Simulation summary

1. InGaZnO4 (amorphous, low density, 4.75 g/cm³), O atom (bonded to 1 In, 1 Ga and 1 Zn at 1.82 to 2.19 Å), melt-quench model no. 1, without defects: LAK on r2SCAN geometries (remark: such values missed their lab check; a learned potential made the glass) ¹⁷O quadrupole coupling C_Q (eQV_zz/h) 4.75 MHz